Li4OBr2(100) surface [I4/mmm], 5.8 Å slab | rMS-RPBEl | CBM depth below vacuum: 1.47 eV
K2Sn3Te5(100) surface [C2/m], 20.4 Å slab | DFT (r2SCAN) | CBM depth below vacuum: 3.66 eV
ZnV2O6 [Amm2], (110) surface, 5.6 Å film | PBEsol+U | CBM depth below vacuum: 5.28 eV
scheelite-type LiBiF4(001) surface, 8.4 Å slab | hybrid DFT (HSE06) | CBM depth below vacuum: 2.79 eV